First-principles data

Q: What does r2SCAN meta-GGA give for ZrSF2(011) (Pmma)?
A: The surface energy is 0.50 J/m².

Task: estimate the r2SCAN meta-GGA result for Ni2Ir3Zn3 (P4/mmm).
Answer: volume 12.8 Å³ per atom